Calculated properties

| crystal | space group | case | theory | remark | result |
|---|---|---|---|---|---|
| TaV5W4 | No. 123 | - | r2SCAN+SOC | doubtful: it includes the strain energy of another functional's geometry | formation energy -0.05 eV per atom |
| Hg3ZnSe4 (100) surface | No. 121 | d_slab = 6.0 Å | LDA | doubtful: it includes the strain energy of another functional's geometry | surface energy 0.83 J/m² |
| La5As4Sb | No. 12 | - | PBEsol | - | mean distance from As to its 6 nearest neighbours 3.069 Å |
| L12 TiPt3 | No. 221 | - | HSE12 | - | density of states within about 0.4 eV of the Fermi level 0.274 states/eV per atom |
| Ca2MgPd3Sb4 | P-4m2 | Cd substituting for Ca, 1 in 8 | PBEsol | - | density of states within about 0.4 eV of the Fermi level 0.365 states/eV per atom |
| Bi3TeSe3 | P21/m | - | r2SCAN | - | calculated band gap 0.00 eV |
| V5Mo3 (110) surface | No. 123 | d_slab = 10.7 Å | r2SCAN | - | density of states within about 0.2 eV of the Fermi level 0.917 states/eV per atom |
| La5Pb3S | No. 193 | - | GAM | - | density of states within about 0.4 eV of the Fermi level 1.133 states/eV per atom |